1. NaMnO2 (space group P-1): PET-OMat-S (machine-learned potential) bulk modulus B$_{0}$ 89 GPa
2. CaLiGa$_{3}$ intermetallic (space group I$\bar{4}$m2): PBEsol bulk modulus B$_{0}$ 51 GPa
3. Nb$_{6}$MgPd$_{3}$ intermetallic (space group Amm2): r²SCAN bulk modulus B$_{0}$ 162 GPa
4. calcium nickel chloride CaNiCl$_{6}$ (space group R$\bar{3}$): PBEsol+U bulk modulus B$_{0}$ 43 GPa